Calculated properties

Task: estimate the r²SCAN result for TiP (I4$_1$md, #109).
Answer: cell volume per atom 15.7 Å^3/atom

Task: estimate the PBEsol result for WRhCoCu (F-43m, #216) (remark: doubtful).
Answer: maximum spin magnetic moment on a single atom 0.439 Bohr magnetons

Task: estimate the r2SCAN0 result for chalcopyrite CuGaSe$_2$ (strained +2.4% in shear between [110] and [001]).
Answer: calculated E$_g$ 2.20 eV
Experiment gives unstrained CuGaSe2 (chalcopyrite, I-42d) a band gap of 1.7 eV.

Q: What does r2SCAN+SOC give for K$_4$Zn$_4$As$_2$BiSb (I4mm, #107) (remark: doubtful: the gap is so narrow that the bands may be crossed or inverted)?
A: The calculated smallest direct gap is 0.112 eV.